Computed values

Calculations on aqueous-phase scission of the silicon–oxygen bond in Si(OH)F2-OSiH3 (a molecular model for SiO2) by H3PO4 (associative pathway, 4 additional explicit waters, etchant concentration 1 mol/L) with ωB97M-V/SMD//B3LYP-D4 (remark: this method missed its lab check) yield a gas-phase electronic part of the Gibbs energy barrier at 25 °C of -56.7 kJ/mol, a continuum solvation part of the Gibbs energy barrier at 25 °C of 39.8 kJ/mol, a zero-point part of the Gibbs energy barrier at 25 °C of 7.2 kJ/mol, a thermal enthalpy part of the Gibbs energy barrier at 25 °C of -2.0 kJ/mol and an entropic (-TΔS) part of the Gibbs energy barrier at 25 °C of 59.7 kJ/mol.

With ωB97M-V/SMD//B3LYP-D4, we obtain for the attack of aqueous OH⁻, accompanied by N(CH3)4⁺, that breaks the Ge–Ge bond of the Ge cluster model GeH(GeH3)2-GeH3 (3 extra explicit H2O, [preassociated etchant] = 1 M, direct route, no adduct) (remark: this method missed its lab check; ωB97M-V's barriers for Ge and SiGe are far above those from measured etch rates) a gas-phase electronic part of the Gibbs energy barrier at 25 °C of 0.2 kJ/mol, a continuum solvation part of the Gibbs energy barrier at 25 °C of 54.3 kJ/mol, a zero-point part of the Gibbs energy barrier at 25 °C of -6.2 kJ/mol, a thermal enthalpy part of the Gibbs energy barrier at 25 °C of 0.7 kJ/mol and an entropic (-TΔS) part of the Gibbs energy barrier at 25 °C of 54.8 kJ/mol.

Calculations on aqueous-phase scission of the silicon–oxygen bond in Si(OH)2F-OSiH3 (a molecular model for SiO2) by the F⁻ ion (associative pathway, 6 additional explicit waters, etchant concentration 1 mol/L) with ωB97M-V/SMD//B3LYP-D4 (remark: this method missed its lab check) yield a gas-phase electronic part of the Gibbs energy barrier at 25 °C of 33.2 kJ/mol, a continuum solvation part of the Gibbs energy barrier at 25 °C of 27.4 kJ/mol, a zero-point part of the Gibbs energy barrier at 25 °C of -2.3 kJ/mol, a thermal enthalpy part of the Gibbs energy barrier at 25 °C of -4.6 kJ/mol and an entropic (-TΔS) part of the Gibbs energy barrier at 25 °C of 9.1 kJ/mol.

Calculations on the aqueous cleavage of the Si-O bond of SiH(CH3)2-OSiH3 (a cluster model of a silylated oxide or low-k film) by HF (3 further explicit waters, etchant at 1 mol/L, associative path) with ωB97M-V/SMD//B3LYP-D4 (remark: this method missed its lab check) yield a gas-phase electronic part of the Gibbs energy barrier at 25 °C of 75.7 kJ/mol, a continuum solvation part of the Gibbs energy barrier at 25 °C of -46.6 kJ/mol, a zero-point part of the Gibbs energy barrier at 25 °C of 4.1 kJ/mol, a thermal enthalpy part of the Gibbs energy barrier at 25 °C of -2.4 kJ/mol and an entropic (-TΔS) part of the Gibbs energy barrier at 25 °C of 55.1 kJ/mol.

Calculations on aqueous H2O2 oxidation of the Si-C bond in a Si(OH)2F-CH3 cluster representing low-k SiCOH (1 M etchant, +3 explicit H2O, multi-step oxidation) with ωB97M-V/SMD//B3LYP-D4 (remark: this method missed its lab check; probably too high, as this functional overestimates saddles with a long O-O bond) yield a gas-phase electronic part of the Gibbs energy barrier at 25 °C of 66.6 kJ/mol, a continuum solvation part of the Gibbs energy barrier at 25 °C of 35.2 kJ/mol, a zero-point part of the Gibbs energy barrier at 25 °C of 4.9 kJ/mol, a thermal enthalpy part of the Gibbs energy barrier at 25 °C of -2.2 kJ/mol and an entropic (-TΔS) part of the Gibbs energy barrier at 25 °C of 54.3 kJ/mol.

With ωB97M-V/SMD//B3LYP-D4, we obtain for Ge–Si bond cleavage in GeH(OH)2-SiH3 (a cluster model of SiGe) by aqueous F⁻ in the presence of NH4⁺ (associative mechanism, 3 additional explicit waters, preformed etchant complex at 1 mol/L) (remark: this method missed its lab check; ωB97M-V's barriers for Ge and SiGe are far above those from measured etch rates) a gas-phase electronic part of the Gibbs energy barrier at 25 °C of 68.1 kJ/mol, a continuum solvation part of the Gibbs energy barrier at 25 °C of 6.7 kJ/mol, a zero-point part of the Gibbs energy barrier at 25 °C of 6.9 kJ/mol, a thermal enthalpy part of the Gibbs energy barrier at 25 °C of -2.2 kJ/mol and an entropic (-TΔS) part of the Gibbs energy barrier at 25 °C of 58.0 kJ/mol.

With ωB97M-V/SMD//B3LYP-D4, we obtain for the aqueous oxidation of the Ge-Ge bond of Ge(OGeH3)2(GeH3)-GeH3 (a cluster model of germanium under its native oxide) by HO2⁻ (3 further explicit waters, etchant at 1 mol/L, multistep oxidation) (remark: this method missed its lab check; ωB97M-V's barriers for Ge and SiGe are far above those from measured etch rates) a gas-phase electronic part of the Gibbs energy barrier at 25 °C of -85.5 kJ/mol, a continuum solvation part of the Gibbs energy barrier at 25 °C of 95.4 kJ/mol, a zero-point part of the Gibbs energy barrier at 25 °C of 6.1 kJ/mol, a thermal enthalpy part of the Gibbs energy barrier at 25 °C of -0.4 kJ/mol and an entropic (-TΔS) part of the Gibbs energy barrier at 25 °C of 58.9 kJ/mol.

With ωB97M-V/SMD//B3LYP-D4, we obtain for the aqueous cleavage of the Si-O bond of Si(SiH3)3-OH (a cluster model of silicon) by F⁻ (associative pathway, 3 additional explicit waters, etchant concentration 1 mol/L) (remark: this method missed its lab check; rough, as its top isn't a saddle) a gas-phase electronic part of the Gibbs energy barrier at 25 °C of -52.5 kJ/mol, a continuum solvation part of the Gibbs energy barrier at 25 °C of 68.4 kJ/mol, a zero-point part of the Gibbs energy barrier at 25 °C of 8.5 kJ/mol and a thermal enthalpy part of the Gibbs energy barrier at 25 °C of -3.1 kJ/mol.

Calculations on the aqueous cleavage of the Ga-N bond of GaF2(H2O)-NHGa(OH)2(H2O) (a cluster model of GaN) by F⁻ (3 further explicit waters, etchant at 1 mol/L, a path on which the metal first binds the new group) with ωB97M-V/SMD//B3LYP-D4 (remark: this method missed its lab check; the metal has fewer neighbors than in many solids, so may react far more easily than its film; the metal may hold too few waters; ωB97M-V's barriers on metals are below measured ones; forms with a further bridge, which can be much lower, were left out) yield a gas-phase electronic part of the Gibbs energy barrier at 25 °C of -19.0 kJ/mol, a continuum solvation part of the Gibbs energy barrier at 25 °C of 91.9 kJ/mol, a zero-point part of the Gibbs energy barrier at 25 °C of -8.5 kJ/mol, a thermal enthalpy part of the Gibbs energy barrier at 25 °C of 1.1 kJ/mol and an entropic (-TΔS) part of the Gibbs energy barrier at 25 °C of -4.9 kJ/mol.

Calculations on the aqueous oxidation of the Al-Sb bond of AlCl2(H2O)-SbH2 (a cluster model of AlSb) by H2O2 (3 further explicit waters, etchant at 1 mol/L, multistep oxidation) with ωB97M-V/SMD//B3LYP-D4 (remark: this method missed its lab check; the metal has fewer neighbors than in many solids, so may react far more easily than its film; the metal may hold too few waters; ωB97M-V's barriers on metals are below measured ones) yield a gas-phase electronic part of the Gibbs energy barrier at 25 °C of -73.3 kJ/mol, a continuum solvation part of the Gibbs energy barrier at 25 °C of 60.1 kJ/mol, a zero-point part of the Gibbs energy barrier at 25 °C of 0.6 kJ/mol, a thermal enthalpy part of the Gibbs energy barrier at 25 °C of -1.7 kJ/mol and an entropic (-TΔS) part of the Gibbs energy barrier at 25 °C of 58.3 kJ/mol.

Calculations on aqueous-phase scission of the silicon–oxygen bond in SiH(GeH3)2-OH (a molecular model for SiGe) by H3PO4 (3 extra explicit H2O, [etchant] = 1 M, direct route, no adduct) with ωB97M-V/SMD//B3LYP-D4 (remark: this method missed its lab check) yield a gas-phase electronic part of the Gibbs energy barrier at 25 °C of -73.6 kJ/mol, a continuum solvation part of the Gibbs energy barrier at 25 °C of 73.8 kJ/mol, a zero-point part of the Gibbs energy barrier at 25 °C of 1.2 kJ/mol, a thermal enthalpy part of the Gibbs energy barrier at 25 °C of -0.1 kJ/mol and an entropic (-TΔS) part of the Gibbs energy barrier at 25 °C of 55.5 kJ/mol.

With ωB97M-V/SMD//B3LYP-D4, we obtain for the aqueous cleavage of the Si-Si bond of Si(SiH3)2(OH)-SiH3 (a cluster model of silicon) by OH⁻ (2 further explicit waters, etchant at 1 mol/L, associative path) (remark: this method missed its lab check) a gas-phase electronic part of the Gibbs energy barrier at 25 °C of 26.9 kJ/mol, a continuum solvation part of the Gibbs energy barrier at 25 °C of 17.3 kJ/mol, a zero-point part of the Gibbs energy barrier at 25 °C of 1.1 kJ/mol, a thermal enthalpy part of the Gibbs energy barrier at 25 °C of -5.6 kJ/mol and an entropic (-TΔS) part of the Gibbs energy barrier at 25 °C of 14.9 kJ/mol.